Simulation summary

When Sc4Cs2O7 (#14) is calculated with DFT (r2SCAN), the bulk modulus is 84 GPa.
We ran r2SCAN+rVV10 on beta-SrCN2 (R-3m) and found that its bulk modulus is 65 GPa.
When Ti13Ca14H2O39 (#6) is calculated with r2SCAN+U, the bulk modulus is 156 GPa.
We ran DFT (r2SCAN) on titanium orthosilicate (#216) and found that its bulk modulus is 121 GPa.
When hafnon (hafnium(IV) silicate) is calculated with DFT (r2SCAN), the bulk modulus is 237 GPa.
We ran DFT (r2SCAN) on Cu12Ni6O (#11) and found that its bulk modulus is 164 GPa.
When AgSbSeS (#62) is calculated with r2SCAN+D4, the bulk modulus is 36 GPa.
When In2TeS4 (#87) is calculated with r2SCAN+rVV10, the bulk modulus is 27 GPa.
We ran DFT (r2SCAN) on Ir2Zn2B (Immm) and found that its bulk modulus is 191 GPa.
We ran DFT (r2SCAN) on Ac2SiSe (#141) and found that its bulk modulus is 56 GPa.
We ran DFT (r2SCAN) on AgAl2F7 (Imma) and found that its bulk modulus is 62 GPa.
We ran r2SCAN+rVV10 on Hf3MnSe7 (#12) and found that its bulk modulus is 42 GPa.
We ran DFT (r2SCAN) on La8ScTi3Ru4O24 (P-1) and found that its bulk modulus is 187 GPa.
When lithium metastannate (#12) is calculated with DFT (r2SCAN), the bulk modulus is 99 GPa.
We ran r2SCAN+U on BaMnP2O7 (P-1) and found that its bulk modulus is 60 GPa.
We ran r2SCAN+rVV10 on AcLi6Sb3 (#166) and found that its bulk modulus is 39 GPa.
When Zr8Cu3N8S6 (#166) is calculated with DFT (r2SCAN), the bulk modulus is 147 GPa.
When Zn2Al3Sb3Te2 (Imm2) is calculated with r2SCAN+rVV10, the bulk modulus is 54 GPa.
We ran r2SCAN+rVV10 on Bi2RuSbO14Se2 (#163) and found that its bulk modulus is 32 GPa.
We ran DFT (r2SCAN) on Ti17Y6O43 (#216) and found that its bulk modulus is 169 GPa.
When Al2BeThYSi3 (#156) is calculated with DFT-LDA, the bulk modulus is 102 GPa.
We ran DFT (r2SCAN) on BiSeCl (Pnma) and found that its bulk modulus is 16 GPa.
We ran DFT (r2SCAN) on Ti10O19 (#2) and found that its bulk modulus is 212 GPa.
We ran r2SCAN+rVV10 on Hf2Rb3I7 (#15) and found that its bulk modulus is 16 GPa.